Relaxed structures from a DFT study of P on Sb's site at the Sb core of the 90° Shockley partial in GaSb (F-43m)

They can include metastable forms and reference structures, such as a clean host or a free molecule. Learned potentials proposed many of the starting structures, and made any amorphous part.

The defect in the dipole's cell (Ga288PSb287, charge +2), relaxed in r2SCAN:
576
Lattice="21.2393 -21.3152 0.0118 23.7565 21.3152 -0.032 0 0 17.3492" pbc="T T T"
Sb 22.117 -18.204 0.013
Ga 24.596 -17.306 0.013
Sb 16.969 -14.636 0.01
Sb 24.482 -14.649 0.008
Ga 19.478 -13.747 0.012
Ga 26.951 -13.716 0.003
Sb 11.881 -11.098 0.02
Sb 19.442 -11.083 0.008
Sb 26.916 -11.074 0
Ga 21.952 -10.203 0.004
Sb 21.986 -7.541 0.005
Ga 24.495 -6.655 0
Ga 31.922 -6.699 0.014
Ga 9.308 -6.621 0.017
Ga 16.982 -6.643 0.001
Sb 9.216 -3.953 0.019
Sb 17.108 -3.98 -0.004
Ga 4.147 -3.103 0.018
Ga 19.659 -3.107 0.001
Sb 20.012 -0.458 0
Ga 1.225 0.452 0.031
Sb 22.86 3.105 -0.004
Sb 38.346 3.059 0.002
Sb 15.522 3.235 0
Ga 25.384 4.009 -0.006
Ga 40.841 4.019 -0.012
Ga 18 4.055 -0.002
Sb 33.099 6.594 0.02
Sb 18.07 6.689 0.005
Sb 25.505 6.667 -0.002
Ga 28.028 7.543 0.001
Ga 35.626 7.521 -0.007
Ga 20.555 7.564 -0.003
Sb 20.577 10.212 0.002
Sb 28.067 10.21 -0.001
Ga 15.605 11.044 0.022
Ga 23.065 11.107 -0.007
Ga 30.585 11.096 0.012
Sb 23.023 13.766 -0.01
Sb 30.559 13.768 -0.004
Ga 18.05 14.573 -0.018
Ga 25.518 14.654 -0.011
Sb 25.403 17.315 -0.019
Ga 20.374 18.179 -0.028
Sb 3.767 -0.445 0.096
Ga 8.596 0.436 0.081
Ga 33.076 3.897 0.06
Sb 15.58 13.679 0.066
Ga 34.456 -3.277 0.182
Ga 14.952 0.673 0.332
Sb 34.98 -0.696 0.693
Ga 12.66 0.662 1.338
Sb 37.618 -0.664 1.916
Sb 13.233 -3.858 2.007
Sb 11.877 3.153 2.025
Sb 30.623 -11.1 2.146
Ga 13.175 -6.55 2.096
Ga 15.862 -3.042 2.145
Sb 31.107 -0.508 2.116
Sb 23.735 -0.444 2.147
Ga 26.284 0.455 2.088
Ga 42.506 0.471 2.137
Sb 26.643 3.102 2.148
Ga 7.033 4.056 2.122
Ga 14.289 4.153 2.128
Ga 9.416 7.587 2.102
Sb 21.633 17.29 2.142
Ga 24.109 18.192 2.144
Sb 18.382 -18.193 2.177
Ga 20.873 -17.292 2.181
Sb 20.745 -14.639 2.177
Sb 28.184 -14.62 2.154
Ga 15.654 -13.793 2.179
Ga 23.239 -13.754 2.173
Sb 15.65 -11.104 2.171
Sb 23.196 -11.097 2.17
Ga 33.123 -10.284 2.159
Ga 10.624 -10.165 2.193
Ga 18.174 -10.205 2.179
Ga 25.686 -10.204 2.171
Sb 33.108 -7.66 2.165
Sb 25.714 -7.551 2.168
Sb 10.637 -7.465 2.18
Sb 18.214 -7.53 2.185
Ga 20.742 -6.657 2.176
Ga 28.209 -6.679 2.159
Sb 5.452 -3.968 2.196
Sb 20.883 -3.991 2.178
Sb 28.307 -4.023 2.16
Ga 37.993 -3.278 2.165
Ga 30.799 -3.164 2.161
Ga 23.416 -3.097 2.156
Ga 7.964 -3.025 2.229
Sb 16.41 -0.423 2.244
Ga 18.905 0.448 2.201
Ga 5.077 0.458 2.248
Sb 4.593 3.103 2.171
Sb 19.154 3.105 2.171
Ga 36.933 3.859 2.165
Ga 21.65 3.999 2.168
Ga 29.216 3.952 2.153
Sb 29.302 6.63 2.159
Sb 36.884 6.569 2.155
Sb 21.767 6.657 2.168
Sb 14.345 6.767 2.163
Ga 31.844 7.498 2.202
Ga 16.847 7.558 2.173
Ga 24.267 7.559 2.167
Sb 16.85 10.192 2.187
Sb 24.307 10.221 2.167
Sb 31.871 10.196 2.177
Ga 19.329 11.086 2.168
Ga 26.814 11.109 2.167
Sb 19.287 13.735 2.166
Sb 26.789 13.776 2.162
Ga 21.763 14.635 2.159
Ga 29.298 14.679 2.168
Sb 23.769 20.854 2.156
Ga 35.585 -6.822 2.275
Sb 34.289 3.004 2.287
Sb 35.551 -4.193 2.372
Sb 7.666 -0.36 2.413
Ga 33.55 0.439 2.609
Sb 12.67 -0.375 3.871
Ga 12.075 -2.975 4.226
Sb 41.22 -0.466 4.244
Ga 29.877 0.438 4.239
Ga 38.646 0.451 4.197
Ga 10.676 4.103 4.226
Sb 22.122 -18.202 4.35
Sb 24.474 -14.653 4.343
Sb 16.966 -14.649 4.342
Ga 19.477 -13.758 4.343
Ga 26.955 -13.768 4.337
Sb 19.444 -11.096 4.341
Sb 26.902 -11.121 4.336
Ga 29.386 -10.255 4.321
Ga 14.394 -10.158 4.329
Ga 21.951 -10.214 4.339
Sb 21.99 -7.553 4.338
Sb 29.379 -7.623 4.329
Sb 14.414 -7.463 4.303
Ga 31.878 -6.848 4.333
Ga 24.493 -6.658 4.335
Sb 31.874 -4.233 4.332
Sb 24.618 -4 4.331
Ga 19.641 -3.086 4.348
Ga 27.121 -3.109 4.327
Sb 27.388 -0.456 4.3
Ga 1.242 0.459 4.328
Sb 15.437 3.115 4.279
Sb 22.877 3.103 4.332
Sb 38.316 3.095 4.319
Sb 8.203 3.224 4.324
Ga 17.927 3.985 4.332
Ga 25.404 4.001 4.322
Ga 40.839 4.006 4.306
Sb 18.036 6.64 4.342
Sb 10.652 6.733 4.257
Sb 25.522 6.667 4.328
Ga 20.526 7.533 4.333
Ga 28.048 7.547 4.328
Ga 35.629 7.507 4.335
Ga 13.127 7.599 4.337
Sb 13.113 10.222 4.341
Sb 20.559 10.188 4.334
Sb 28.093 10.225 4.329
Ga 23.048 11.092 4.334
Ga 30.614 11.138 4.337
Sb 23.01 13.752 4.33
Sb 30.622 13.83 4.328
Ga 18.052 14.592 4.346
Ga 25.503 14.64 4.326
Sb 25.373 17.299 4.318
Ga 20.401 18.196 4.313
Ga 24.601 -17.303 4.351
Sb 11.883 -11.107 4.354
Ga 16.96 -6.606 4.352
Ga 9.389 -6.503 4.357
Sb 39.207 -4.075 4.361
Sb 17.061 -3.932 4.362
Sb 9.411 -3.79 4.359
Ga 4.11 -3.119 4.351
Sb 3.752 -0.457 4.353
Sb 19.996 -0.437 4.42
Ga 15.153 0.44 4.392
Ga 22.547 0.451 4.357
Sb 30.441 3.054 4.356
Sb 33.094 6.591 4.404
Ga 15.618 11.027 4.366
Sb 15.6 13.654 4.406
Ga 34.284 -3.295 4.538
Ga 33.06 3.894 4.463
Ga 8.782 0.657 4.681
Sb 33.802 -0.701 5.064
Ga 11.067 0.646 5.692
Sb 31.153 -0.68 6.264
Sb 37.663 -0.507 6.431
Ga 42.485 0.456 6.417
Sb 11.824 3.137 6.375
Ga 9.425 7.574 6.445
Sb 18.356 -18.204 6.513
Ga 20.854 -17.306 6.517
Sb 20.733 -14.648 6.517
Sb 28.182 -14.612 6.522
Ga 23.23 -13.767 6.515
Ga 15.702 -13.741 6.51
Sb 15.673 -11.069 6.495
Sb 23.185 -11.109 6.512
Sb 30.626 -11.103 6.488
Ga 33.114 -10.251 6.522
Ga 10.624 -10.17 6.522
Ga 18.194 -10.194 6.508
Ga 25.675 -10.221 6.502
Sb 25.696 -7.57 6.506
Sb 33.105 -7.626 6.528
Sb 10.636 -7.473 6.522
Sb 18.232 -7.529 6.503
Ga 20.756 -6.656 6.506
Ga 28.191 -6.717 6.503
Ga 13.17 -6.553 6.492
Sb 28.257 -4.073 6.506
Sb 5.426 -4 6.51
Sb 20.897 -3.996 6.507
Sb 13.221 -3.859 6.478
Ga 30.743 -3.277 6.507
Ga 37.953 -3.173 6.511
Ga 23.43 -3.102 6.514
Ga 7.927 -3.049 6.507
Ga 15.816 -3.006 6.55
Sb 23.76 -0.452 6.516
Ga 26.269 0.472 6.495
Sb 4.591 3.118 6.51
Sb 19.13 3.093 6.505
Sb 26.625 3.115 6.504
Ga 14.305 4.015 6.467
Ga 21.641 3.986 6.494
Ga 29.181 3.982 6.506
Ga 37.039 3.988 6.526
Ga 7.045 4.068 6.52
Sb 21.761 6.649 6.5
Sb 14.324 6.667 6.495
Sb 29.289 6.652 6.51
Sb 36.95 6.657 6.502
Ga 16.817 7.523 6.512
Ga 24.265 7.544 6.495
Ga 31.821 7.538 6.542
Sb 16.84 10.165 6.534
Sb 24.304 10.207 6.498
Sb 31.862 10.221 6.515
Ga 19.324 11.058 6.505
Ga 26.811 11.092 6.496
Sb 19.295 13.706 6.502
Sb 26.778 13.758 6.492
Ga 21.761 14.641 6.497
Ga 29.285 14.651 6.491
Sb 21.639 17.302 6.493
Ga 24.117 18.203 6.49
Sb 23.793 20.868 6.464
Ga 35.594 -6.808 6.579
Sb 35.558 -4.178 6.645
Sb 7.335 -0.432 6.615
Ga 4.854 0.456 6.556
Ga 18.679 0.451 6.578
Sb 34.52 3.059 6.634
Sb 16.076 -0.344 6.733
Ga 35.237 0.486 6.944
Sb 11.064 -0.412 8.206
Sb 14.445 -7.513 8.639
Ga 11.722 -3.007 8.552
Sb 27.562 -0.461 8.6
Sb 41.381 -0.468 8.625
Ga 30.157 0.405 8.569
Ga 38.899 0.433 8.551
Ga 10.692 4.088 8.56
Sb 10.643 6.717 8.613
Sb 22.117 -18.204 8.687
Ga 24.596 -17.306 8.688
Sb 16.97 -14.635 8.685
Sb 24.483 -14.648 8.684
Ga 19.479 -13.746 8.688
Ga 26.951 -13.716 8.678
Sb 11.881 -11.097 8.695
Sb 19.443 -11.083 8.684
Sb 26.916 -11.074 8.675
Ga 14.403 -10.192 8.668
Ga 21.952 -10.203 8.681
Ga 29.409 -10.205 8.656
Sb 29.429 -7.561 8.674
Sb 21.987 -7.54 8.682
Ga 24.496 -6.654 8.678
Ga 31.924 -6.701 8.691
Ga 9.308 -6.622 8.691
Ga 16.982 -6.643 8.674
Sb 31.96 -4.056 8.747
Sb 39.173 -4.1 8.673
Sb 9.216 -3.953 8.692
Sb 17.108 -3.98 8.668
Sb 24.647 -3.993 8.692
Ga 4.147 -3.103 8.693
Ga 19.659 -3.107 8.673
Ga 27.171 -3.102 8.694
Sb 20.012 -0.458 8.674
Ga 1.225 0.452 8.706
Ga 22.526 0.458 8.656
Sb 8.267 3.114 8.661
Sb 22.86 3.105 8.669
Sb 30.483 3.058 8.651
Sb 38.347 3.06 8.68
Sb 15.521 3.235 8.674
Ga 33.076 3.901 8.747
Ga 25.384 4.008 8.669
Ga 40.843 4.019 8.664
Ga 18 4.055 8.672
Sb 33.099 6.597 8.699
Sb 18.07 6.689 8.68
Sb 25.505 6.667 8.672
Ga 28.028 7.543 8.675
Ga 35.627 7.522 8.669
Ga 13.125 7.578 8.66
Ga 20.555 7.563 8.67
Sb 13.108 10.212 8.679
Sb 20.577 10.212 8.676
Sb 28.067 10.21 8.672
Ga 15.605 11.044 8.701
Ga 23.065 11.107 8.667
Ga 30.584 11.096 8.686
Sb 15.579 13.679 8.741
Sb 23.023 13.766 8.665
Sb 30.558 13.768 8.67
Ga 18.05 14.574 8.662
Ga 25.518 14.654 8.663
Sb 25.404 17.316 8.656
Ga 20.378 18.179 8.666
Sb 3.767 -0.445 8.772
Ga 8.595 0.436 8.756
Ga 34.46 -3.269 8.859
Ga 14.951 0.673 9.006
Sb 34.981 -0.687 9.368
Ga 12.66 0.661 10.013
Sb 37.616 -0.658 10.591
Sb 13.231 -3.859 10.68
Sb 11.877 3.152 10.701
Sb 28.186 -14.614 10.829
Ga 23.241 -13.753 10.849
Sb 15.649 -11.104 10.846
Sb 23.199 -11.096 10.847
Sb 30.624 -11.092 10.822
Ga 25.689 -10.202 10.848
Sb 25.714 -7.551 10.846
Ga 28.206 -6.678 10.843
Ga 13.174 -6.55 10.771
Ga 23.398 -3.094 10.84
Ga 15.859 -3.044 10.817
Sb 31.125 -0.568 10.826
Sb 23.73 -0.443 10.823
Ga 26.281 0.457 10.767
Ga 42.508 0.472 10.813
Sb 4.595 3.106 10.846
Sb 19.154 3.104 10.845
Sb 26.64 3.104 10.825
Ga 36.933 3.859 10.842
Ga 21.65 4 10.841
Ga 29.211 3.962 10.834
Ga 7.034 4.061 10.798
Ga 14.291 4.147 10.807
Sb 29.299 6.638 10.836
Sb 36.883 6.569 10.83
Sb 21.768 6.657 10.841
Sb 14.349 6.76 10.845
Ga 9.418 7.593 10.778
Ga 16.849 7.558 10.849
Ga 24.266 7.56 10.84
Sb 24.308 10.221 10.84
Ga 19.332 11.083 10.844
Ga 26.814 11.112 10.839
Sb 19.289 13.732 10.844
Sb 26.789 13.778 10.835
Ga 21.764 14.634 10.836
Ga 29.299 14.68 10.842
Sb 21.643 17.29 10.825
Ga 24.116 18.194 10.822
Sb 23.772 20.856 10.833
Sb 18.385 -18.191 10.853
Ga 20.876 -17.29 10.857
Sb 20.747 -14.637 10.852
Ga 15.654 -13.793 10.854
Ga 10.623 -10.164 10.867
Ga 18.172 -10.206 10.854
Ga 33.109 -10.239 10.86
Sb 33.087 -7.6 10.878
Sb 10.636 -7.465 10.855
Sb 18.211 -7.531 10.86
Ga 35.581 -6.817 10.944
Ga 20.739 -6.657 10.85
Sb 5.454 -3.967 10.87
Sb 20.871 -3.991 10.856
Sb 28.355 -4.029 10.874
Ga 37.956 -3.274 10.868
Ga 7.966 -3.025 10.903
Sb 16.409 -0.425 10.917
Ga 18.903 0.448 10.874
Ga 5.078 0.46 10.923
Ga 31.842 7.502 10.879
Sb 16.853 10.192 10.864
Sb 31.87 10.199 10.853
Ga 30.89 -3.256 11.04
Sb 34.29 2.999 10.968
Sb 35.5 -4.191 11.071
Sb 7.667 -0.36 11.088
Ga 33.55 0.432 11.293
Sb 12.67 -0.377 12.546
Ga 12.075 -2.975 12.901
Sb 41.22 -0.464 12.918
Ga 29.873 0.44 12.905
Ga 38.645 0.455 12.87
Ga 10.677 4.104 12.9
Sb 10.653 6.735 12.931
Sb 22.128 -18.196 13.025
Ga 24.608 -17.293 13.026
Sb 16.967 -14.649 13.017
Sb 24.486 -14.64 13.018
Ga 19.477 -13.758 13.018
Ga 26.967 -13.744 13.012
Sb 11.882 -11.108 13.029
Sb 19.443 -11.096 13.016
Sb 26.927 -11.091 13.011
Ga 14.392 -10.159 13.004
Ga 21.951 -10.214 13.014
Ga 29.416 -10.209 12.996
Sb 21.986 -7.553 13.013
Sb 29.425 -7.565 13.005
Sb 14.411 -7.464 12.978
Ga 24.488 -6.657 13.009
Ga 16.957 -6.607 13.026
Ga 31.882 -6.6 13.014
Ga 9.39 -6.502 13.032
P 31.891 -4.204 13.023
Sb 39.205 -4.078 13.036
Sb 24.609 -4 13.006
Sb 17.051 -3.933 13.036
Sb 9.412 -3.789 13.034
Ga 4.116 -3.117 13.026
Ga 19.626 -3.085 13.022
Ga 27.113 -3.117 13.003
Sb 3.754 -0.456 13.028
Sb 27.386 -0.46 12.974
Ga 1.246 0.465 13.003
Ga 22.541 0.454 13.03
Sb 15.44 3.107 12.953
Sb 22.873 3.106 13.006
Sb 30.436 3.055 13.029
Sb 38.319 3.098 12.994
Sb 8.203 3.226 12.999
Ga 17.928 3.984 13.006
Ga 25.399 4.005 12.995
Ga 40.841 4.007 12.981
Sb 18.039 6.639 13.016
Sb 25.52 6.67 13.002
Ga 20.529 7.531 13.008
Ga 35.627 7.506 13.01
Ga 13.126 7.604 13.012
Ga 28.044 7.557 13.001
Sb 13.114 10.229 13.015
Sb 20.563 10.185 13.008
Sb 28.092 10.232 13.002
Ga 15.619 11.033 13.04
Ga 23.051 11.091 13.008
Ga 30.614 11.141 13.012
Sb 23.012 13.75 13.004
Sb 30.622 13.832 13.003
Ga 18.049 14.589 13.02
Ga 25.506 14.64 13.001
Sb 25.381 17.3 12.993
Ga 20.399 18.199 12.987
Sb 19.991 -0.437 13.094
Ga 15.154 0.434 13.067
Ga 33.055 3.893 13.137
Sb 33.092 6.59 13.079
Sb 15.594 13.66 13.079
Ga 34.1 -3.374 13.207
Ga 8.783 0.658 13.356
Sb 33.777 -0.74 13.733
Ga 11.067 0.646 14.366
Sb 31.14 -0.718 14.906
Ga 30.822 -3.354 14.986
Sb 11.824 3.136 15.049
Sb 28.301 -4.083 15.145
Sb 37.659 -0.507 15.101
Ga 42.486 0.457 15.091
Ga 14.307 4.009 15.138
Ga 9.428 7.58 15.117
Sb 23.794 20.87 15.137
Sb 18.358 -18.203 15.187
Ga 20.856 -17.305 15.191
Sb 20.735 -14.647 15.191
Sb 28.185 -14.606 15.196
Ga 23.231 -13.765 15.188
Ga 15.698 -13.745 15.184
Sb 15.671 -11.073 15.169
Sb 23.188 -11.108 15.185
Sb 30.629 -11.096 15.162
Ga 10.624 -10.17 15.197
Ga 18.191 -10.196 15.182
Ga 25.678 -10.22 15.175
Ga 33.102 -10.21 15.172
Sb 25.693 -7.571 15.178
Sb 33.089 -7.571 15.171
Sb 10.636 -7.472 15.197
Sb 18.228 -7.531 15.178
Ga 20.751 -6.657 15.18
Ga 28.185 -6.72 15.169
Ga 13.17 -6.554 15.167
Sb 5.428 -4 15.186
Sb 20.883 -3.997 15.177
Sb 13.219 -3.86 15.154
Ga 37.914 -3.173 15.157
Ga 23.41 -3.1 15.178
Ga 7.928 -3.049 15.182
Ga 15.814 -3.007 15.228
Sb 23.753 -0.451 15.188
Ga 4.856 0.458 15.231
Ga 26.261 0.475 15.162
Sb 4.593 3.12 15.185
Sb 19.13 3.093 15.18
Sb 26.62 3.119 15.175
Ga 21.641 3.987 15.17
Ga 29.172 3.997 15.168
Ga 37.031 3.98 15.199
Ga 7.046 4.072 15.194
Sb 21.762 6.649 15.177
Sb 14.328 6.66 15.16
Sb 29.285 6.663 15.179
Sb 36.945 6.65 15.176
Ga 16.818 7.524 15.184
Ga 24.265 7.545 15.171
Ga 31.82 7.541 15.215
Sb 16.842 10.166 15.206
Sb 24.305 10.207 15.174
Sb 31.862 10.223 15.189
Ga 19.327 11.055 15.178
Ga 26.812 11.094 15.172
Sb 19.296 13.703 15.174
Sb 26.778 13.759 15.168
Ga 21.762 14.641 15.169
Ga 29.286 14.652 15.166
Sb 21.646 17.302 15.16
Ga 24.122 18.205 15.162
Ga 35.591 -6.805 15.258
Sb 35.509 -4.178 15.29
Sb 7.335 -0.432 15.29
Ga 18.678 0.451 15.254
Sb 34.515 3.037 15.299
Sb 16.076 -0.346 15.41
Ga 35.225 0.457 15.608
Sb 11.064 -0.411 16.881
Ga 11.722 -3.006 17.229
Ga 30.142 0.418 17.203
Ga 38.895 0.432 17.225
Ga 10.692 4.088 17.232
Ga 14.403 -10.193 17.342
Ga 29.409 -10.207 17.331
Sb 29.428 -7.563 17.341
Sb 14.445 -7.513 17.314
Sb 31.957 -4.053 17.309
Sb 39.17 -4.102 17.309
Sb 24.644 -3.994 17.336
Ga 27.167 -3.105 17.319
Sb 27.554 -0.461 17.263
Sb 41.378 -0.468 17.297
Ga 22.526 0.457 17.331
Sb 8.267 3.114 17.334
Sb 30.479 3.067 17.299
Sb 10.644 6.717 17.285
Ga 13.126 7.576 17.316
Sb 13.109 10.21 17.316
